RhSi (P213), randomly placed Rh vacancies, 6.2 per 100 lattice sites, or 12% of the Rh sites / r²SCAN on PBEsol geometries / density of states at the Fermi level: 0.20 states/(eV atom)